DFT results

| Compound | Space group | System | Functional | Remark | Result |
|---|---|---|---|---|---|
| monoclinic Fe10CoPd | C2/m | +2% uniaxial strain along [010] | r2SCAN+rVV10 | - | net magnetic moment μ 2.50 μB per atom |
| cubic TiVO3 | Pm-3m | - | DFT-PBEsol | not the ground state | spin polarization around the Fermi energy 55.50 % |
| hexagonal UGa | P-6m2 | - | DFT-r2SCAN | doubtful | net magnetic moment μ 1.03 μB per atom |
| orthorhombic Zr2CrMnFe2 | Cmcm | - | DFT-PBEsol | - | net magnetic moment μ 0.45 μB per atom |